Simulation summary

Fe_1 on Ru(10-10) by PBEsol (remark: the saddle is unconfirmed) => d_TS(ad–Ru), shortest, lowest-barrier hop 2.23 Å, Δz from the clean surface's topmost atom, at the saddle point of the hop with the lowest activation energy 1.41 Å, Bader charge at the transition state for the most favourable hop 0.34 e, abs(m_s) of the adatom from Hirshfeld partitioning, saddle point of the lowest-barrier hop 3.09 Bohr magnetons